Computed values

Formula	Space group	Case	Method	Remark	Result
2H-AlN	-	cobalt on the aluminum site, net magnetization 4 μB (q = 0), 3 μB (q = -1)	DD-r²SCAN	such values missed their lab check	vertical PL energy, conduction band electron captured by the defect at q = 0 3.44 eV; vertical photoionization energy for electron emission from charge state -1 4.85 eV; photon energy of vertical emission on hole capture at charge -1, if radiative 1.80 eV; vertical valence-band-to-defect transition energy, initial charge 0 3.20 eV
monoclinic HfO<sub>2</sub>	P2<sub>1</sub>/c, monoclinic	oxygen-site vacancy complexed with sulfur on the oxygen site, O sites with 3 Hf ligands, mean bond length 2.08 Å, and 3 Hf ligands, mean bond length 2.08 Å, net spin moment 0 μB when the charge is +2 and 1 μB when it is +1, metastable geometry at charge +1	HSE	it has rearranged away from the named sites; the host also self-traps holes; such energies were too low in their lab check	photon energy of vertical emission on hole capture at charge +1, if radiative 3.17 eV; vertical valence-band-to-defect transition energy, initial charge +2 5.32 eV
3C-SiC	-	nitrogen interstitial, net magnetization 0 μB (q = +1), 1 μB (q = 0)	DD-r²SCAN	the spin is unsure; a lower electronic state was found; such values missed their lab check	vertical PL energy, conduction band electron captured by the defect at q = +1 0.98 eV; vertical photoionization energy for electron emission from charge state 0 1.89 eV; photon energy of vertical emission on hole capture at charge 0, if radiative 0.71 eV; vertical valence-band-to-defect transition energy, initial charge +1 1.62 eV
cubic Y<sub>2</sub>O<sub>3</sub>	Ia-3, cubic	aluminum on the yttrium site, Y sublattice position coordinated by 6 O atoms, mean separation 2.28 Å, total spin magnetization 2 μB (charge state +2), 1 μB (charge state +1)	DD-r²SCAN	the host also self-traps holes; such values missed their lab check	photon energy of vertical emission on hole capture at charge +1, if radiative 0.12 eV; vertical valence-band-to-defect transition energy, initial charge +2 2.75 eV